Calculated properties

Within hybrid DFT (HSE06), a neutral Mo monovacancy in TiMo2TaS8 in No. 187 (36-atom supercell, elemental reference states) (remark: doubtful: it includes the strain energy of another functional's geometry) is found to have a defect formation energy of 6.41 eV.